Simulation summary

According to r2SCAN+U, rhombohedral NiSiF6 (R-3) (remark: the magnetic order is undecided) has a largest site-resolved magnetic moment of 1.78 μB, a magnetization of 0.27 T and a lowest energy among non-FM spin configurations, referenced to FM of 0.0 meV per magnetic atom.

According to r2SCAN, tetragonal MgNi4O5 (I4/m) has a largest site-resolved magnetic moment of 1.58 μB, a magnetization of 0.00 T and a lowest energy among non-FM spin configurations, referenced to FM of -146 meV per magnetic atom.

At the r2SCAN+rVV10 level, tetragonal KMnOBr2 (P4/mbm) shows a largest site-resolved magnetic moment of 3.02 μB, a magnetization of 0.00 T and a lowest energy among non-FM spin configurations, referenced to FM of -154 meV per magnetic atom.

At the PBEsol level, PaH2 (Fm-3m) shows a largest site-resolved magnetic moment of 0.51 μB, a magnetization of 0.30 T, a magnitude of the spin polarization at the Fermi level of 81 % and a lowest energy among non-FM spin configurations, referenced to FM of 16 meV per magnetic atom.

At the r2SCAN+rVV10 level, triclinic LiCu5Be(BF4)F12 (P1) shows a largest site-resolved magnetic moment of 0.76 μB, a magnetization of 0.00 T and a lowest energy among non-FM spin configurations, referenced to FM of -10.6 meV per magnetic atom.

At the r2SCAN level, tetragonal BaTaN2 (P4/nmm) shows a largest site-resolved magnetic moment of 0.09 μB, a magnetization of 0.07 T, a magnitude of the spin polarization at the Fermi level of 35 % and a lowest energy among non-FM spin configurations, referenced to FM of 5 meV per magnetic atom.

At the r2SCAN+rVV10 level, CaLaFe4B4 (P4/mmm) shows a largest site-resolved magnetic moment of 1.10 μB, a magnetization of 0.00 T, a magnitude of the spin polarization at the Fermi level of 0.0 % and a lowest energy among non-FM spin configurations, referenced to FM of -6 meV per magnetic atom.

At the r2SCAN level, rhombohedral CsNi3AuS2 (R-3m) (remark: the magnetic order is undecided) shows a largest site-resolved magnetic moment of 0.56 μB, a magnetization of 0.12 T, a magnitude of the spin polarization at the Fermi level of 51 % and a lowest energy among non-FM spin configurations, referenced to FM of 0.1 meV per magnetic atom.

At the r2SCAN level, CaFeO2 (P-421m) shows a largest site-resolved magnetic moment of 3.23 μB, a magnetization of 0.00 T and a lowest energy among non-FM spin configurations, referenced to FM of -102 meV per magnetic atom.

According to r2SCAN, hexagonal Y3Ru3GeAs2 (P-62m) (remark: the magnetic order is undecided) has a largest site-resolved magnetic moment of 0.07 μB, a magnetization of 0.01 T, a magnitude of the spin polarization at the Fermi level of 16 % and a lowest energy among non-FM spin configurations, referenced to FM of 1.1 meV per magnetic atom.

According to r2SCAN, monoclinic CaFeZnAs2 (P2_1/c) has a largest site-resolved magnetic moment of 3.15 μB, a magnetization of 0.00 T and a lowest energy among non-FM spin configurations, referenced to FM of -101 meV per magnetic atom.

At the r2SCAN level, K2NaCuF6 elpasolite shows a largest site-resolved magnetic moment of 1.22 μB, a magnetization of 0.00 T and a lowest energy among non-FM spin configurations, referenced to FM of -3 meV per magnetic atom.

At the r2SCAN level, hexagonal Zr6ReSb2 (P-62m) (remark: the magnetic order is undecided) shows a largest site-resolved magnetic moment of 0.10 μB, a magnetization of 0.04 T, a magnitude of the spin polarization at the Fermi level of 26 % and a lowest energy among non-FM spin configurations, referenced to FM of 3 meV per magnetic atom.

At the r2SCAN level, ZrTiNb8 (P4/mmm) shows a largest site-resolved magnetic moment of 0.69 μB, a magnetization of 0.00 T, a magnitude of the spin polarization at the Fermi level of 0.0 % and a lowest energy among non-FM spin configurations, referenced to FM of -14.2 meV per magnetic atom.

According to r2SCAN, cubic Gd2FeH6 (Fm-3m) has a largest site-resolved magnetic moment of 7.08 μB, a magnetization of 2.17 T, a magnitude of the spin polarization at the Fermi level of 100 % and a lowest energy among non-FM spin configurations, referenced to FM of 52 meV per magnetic atom.

At the r2SCAN level, trigonal Ti4MoSb (P3m1) shows a largest site-resolved magnetic moment of 1.05 μB, a magnetization of 0.00 T, a magnitude of the spin polarization at the Fermi level of 0.0 % and a lowest energy among non-FM spin configurations, referenced to FM of -18 meV per magnetic atom.

At the r2SCAN level, ThMn2Al3 (P6/mmm) shows a largest site-resolved magnetic moment of 3.42 μB, a magnetization of 0.72 T, a magnitude of the spin polarization at the Fermi level of 47 % and a lowest energy among non-FM spin configurations, referenced to FM of 68 meV per magnetic atom.

At the r2SCAN level, Mn3AgAu (P4/nmm) shows a largest site-resolved magnetic moment of 4.02 μB, a magnetization of 0.00 T, a magnitude of the spin polarization at the Fermi level of 0.0 % and a lowest energy among non-FM spin configurations, referenced to FM of -328 meV per magnetic atom.

According to rev-vdW-DF2, orthorhombic CaCuO2 (Amm2) has a largest site-resolved magnetic moment of 0.27 μB, a magnetization of 0.00 T and a lowest energy among non-FM spin configurations, referenced to FM of -7 meV per magnetic atom. In experiments on CaCuO2 (P4/mmm), the ordered moment is 0.51 μB (for Cu).

At the r2SCAN+U level, tetragonal LiZnCoF6 (P4_2nm) shows a largest site-resolved magnetic moment of 3.14 μB, a magnetization of 0.00 T and a lowest energy among non-FM spin configurations, referenced to FM of -2 meV per magnetic atom.

At the r2SCAN level, Mn2Cu4GaAl (R-3m) shows a largest site-resolved magnetic moment of 3.77 μB, a magnetization of 0.87 T, a magnitude of the spin polarization at the Fermi level of 7 % and a lowest energy among non-FM spin configurations, referenced to FM of 32 meV per magnetic atom.

According to r2SCAN, tetragonal Ba2RuH5 (I4mm) has a largest site-resolved magnetic moment of 0.11 μB, a magnetization of 0.07 T, a magnitude of the spin polarization at the Fermi level of 14 % and a lowest energy among non-FM spin configurations, referenced to FM of 50.2 meV per magnetic atom.

At the r2SCAN+U level, cubic Na3CrF6 (Fm-3m) (remark: the magnetic order is undecided) shows a largest site-resolved magnetic moment of 2.39 μB, a magnetization of 0.27 T and a lowest energy among non-FM spin configurations, referenced to FM of 0.0 meV per magnetic atom.

According to r2SCAN, rhombohedral Rh3Pt7H2 (R-3m) (remark: the magnetic order is undecided) has a largest site-resolved magnetic moment of 0.70 μB, a magnetization of 0.33 T, a magnitude of the spin polarization at the Fermi level of 10 % and a lowest energy among non-FM spin configurations, referenced to FM of 0.0 meV per magnetic atom.